Simulation summary

With PBEsol, we obtain for TiV₅Cr₂ (I4/mmm) (remark: doubtful) a Voigt–Reuss–Hill shear modulus of 37.32 GPa and a Poisson's ratio from the Hill-averaged bulk and shear moduli of 0.412.